First-principles data

DFT (LDA) gives a neutral carbon-on-silicon antisite defect (site 1 of 3) in TiSi<sub>5</sub>C<sub>6</sub> (space group R3, No. 146) (48-atom host supercell, chemical potentials taken from the elemental phases) (remark: doubtful: it includes the strain energy of another functional's geometry) a formation energy of 4.2 eV.